DFT results

Y5ZnSb4(310) surface (I4/m, #87) | DFT (r2SCAN) | surface energy: 0.60 J/m2
SrAgAs(0001) surface (P63/mmc, #194) | r2SCAN+rVV10 | surface energy: 1.06 J/m2
samarium scandium oxide (SmScO3) (Pnma, #62), (001) face | DFT (r2SCAN) | surface energy: 1.52 J/m2
RbCu3O2(0001) surface (P-3m1, #164) | DFT (r2SCAN) (remark: may be polar) | surface energy: 0.64 J/m2
Ge5P6(100) surface (C2/m, #12) | DFT (r2SCAN) | surface energy: 0.03 J/m2
ZrGeSi (Cmcm), (041) surface | DFT (r2SCAN) | surface energy: 1.43 J/m2
MgAg2Sn(111) surface (Fm-3m, #225) | DFT (r2SCAN) (remark: perhaps lowered by a distortion) | surface energy: 0.53 J/m2
MnCo3(331) surface (Fm-3m, #225) | DFT (r2SCAN) | surface energy: 2.44 J/m2
Ag2Zr(PO4)2(11-21) surface (P-3, #147) | r2SCAN+rVV10 | surface energy: 0.68 J/m2
Sr4Ti3Nb2O15 (R-3m), (01-12) surface | DFT (r2SCAN) (remark: may be polar) | surface energy: 1.56 J/m2
PbLaGaTiO6 (R3), (01-12) surface | DFT (r2SCAN) | surface energy: 1.11 J/m2
Zr3N2 (R-3c), (10-14) surface | DFT (r2SCAN) | surface energy: 2.25 J/m2
Cs3VSe4(001) surface (Pnma, #62) | DFT (r2SCAN) | surface energy: 0.19 J/m2
CuSb2(111) surface (Fm-3m, #225) | r2SCAN+rVV10 | surface energy: 0.58 J/m2
Sr3Ca2Ge2N6(110) surface (C2/m, #12) | DFT (r2SCAN) | surface energy: 1.02 J/m2
rhenium triboride (ReB3) (P-6m2, #187), (20-21) face | DFT-PBEsol | surface energy: 3.62 J/m2
K2PbUO6(100) surface (Fm-3m, #225) | DFT (r2SCAN) (remark: may be polar) | surface energy: 1.04 J/m2
TiPt7BeSi (I4mm), (116) surface | DFT (r2SCAN) | surface energy: 1.89 J/m2
KGaSb4(001) surface (Pnma, #62) | r2SCAN+rVV10 | surface energy: 0.54 J/m2
SrPdO3 (Pnma), (210) surface | r2SCAN+rVV10 (remark: perhaps lowered by a distortion) | surface energy: 1.67 J/m2
Nb9Ge2Sb(11-22) surface (P-3c1, #165) | DFT (r2SCAN) | surface energy: 2.12 J/m2
CuMg2AlS4(110) surface (Pmn21, #31) | DFT (r2SCAN) | surface energy: 0.50 J/m2
ScGe3(111) surface (Pm-3m, #221) | DFT (r2SCAN) | surface energy: 0.43 J/m2
CuHg3GaTe5(101) surface (C2221, #20) | r2SCAN+rVV10 | surface energy: 0.34 J/m2